Computed values

gaseous CrCp(CO)(NO)⁺, doublet, cation of: carbonyl(cyclopentadienyl)(nitrosyl)chromium by ωB97X-D3(BJ) (remark: a ground state's spin is unsure) => shortest Cr–C bond length (central atom to ligand) 2.071 Å, maximum centre-to-ligand Cr–C distance 2.205 Å, Cr–N distance 1.746 Å, angle subtended at Cr by C and the cyclopentadienyl ring centre 124 deg, C–Cr–N angle 96 deg, Cg–Cr–N angle (Cg = Cp ring centroid) 128 deg